First-principles data

* (110) MnFe2F8 surface (I-42m), 10.0 Å film: DFT-r2SCAN (remark: not the ground state) surface energy per unit area 0.6 J/m^2
* YAu2Ga2 (P4/nmm), (100) surface, 8.5 Å film: MS1 (remark: doubtful: it includes the strain energy of another functional's geometry) surface energy per unit area 1.2 J/m^2
* (110) Pb3SSeTe surface (C2/m), 12.4 Å film: HISS (remark: doubtful: it includes the strain energy of another functional's geometry) surface energy per unit area 0.2 J/m^2
* BaCaSn (Pnma), (010) surface, 10.5 Å film: DFT-PBEsol surface energy per unit area 0.7 J/m^2
* (11-20) Ba2AuCu surface (R3m), 9.1 Å film: DFT-r2SCAN surface energy per unit area 0.5 J/m^2
* (10-10) MnCuGa surface (P-62m), 20.1 Å film: PET-OMat-S (machine-learned potential) surface energy per unit area 1.3 J/m^2
* (100) Ba3Sn2 surface (P43212), 6.5 Å film: vdW-DF3-opt1 (remark: doubtful: it includes the strain energy of another functional's geometry) surface energy per unit area 0.6 J/m^2
* (100) La2AgCu surface (Pmn21), 4.7 Å film: DFT-r2SCAN surface energy per unit area 0.9 J/m^2